formula	symmetry	system	functional	result	experiment
Ba2ZrSnO6	P4/mmm	+1.2% biaxial strain in the (110) plane	LAK	atomic volume 15 A^3/atom	-
PdPt3Ni4Si8	Pm	at 10 GPa	RPBE	near-Fermi-level density of states (DOS, window half-width ≈ 0.4 eV) 0.266 states/eV per atom	-
fcc La	Fm-3m	-	DFT (r2SCAN)	elastic constant C44 14.03 GPa	C44 = 18 GPa (fcc, single crystal, 298 K, metastable fcc phase)
LaAlTa2S8	Cm	-2% biaxial strain in the (001) plane	DFT-PBE	lattice parameter a 17.96 Å; b lattice parameter 4.687 Å; length of lattice vector c 6.794 Å; density 4.592 g/cc; mean nearest-neighbor separation 2.334 Å; shortest center-to-vertex distance in the La coordination polyhedron 2.844 Å	-